{"compound": "p(2×2)-O/Pt(111) (0.25 ML, fcc hollow)", "system": "surface Pt atom (bonded to O and 9 Pt, and to C of the adsorbate; 0.8 Å below the adsorbate-free surface's top heavy atom) beside the adsorbed product of the step RuCp2 → Ru(C5H5)* + C5H5*, coverage = 0.94/nm2", "method": "RPBE ΔSCF on r2SCAN+rVV10 geometries", "remark": "its lab check passed, but had no case like this; the program warned about the relaxation's electronic state; the product may have lower forms", "Pt 4f7/2 BE (vs. EF, one-point calibration to experiment) [eV]": 71.51, "XPS chemical shift of Pt 4f7/2 from the substrate component [eV]": 0.45}